First-principles data

At the DFT-r2SCAN level, a free-standing 1.78 nm thick (11-20) film of MoP in P-6m2 (11 atomic layers, 300 K, current along [0001]) (remark: not checked against measurements; magnetic here, unlike the bulk, perhaps spuriously; functionals differ widely on its moments) shows a ballistic conductance per width (Fermi level shifted by -0.2 eV) of 10.9 G₀/nm, a ballistic conductance per width (Fermi level shifted by -0.1 eV) of 10.5 G₀/nm, a ballistic conductance per width (Fermi level shifted by +0.1 eV) of 12.5 G₀/nm and a ballistic conductance per width (Fermi level shifted by +0.2 eV) of 12.9 G₀/nm.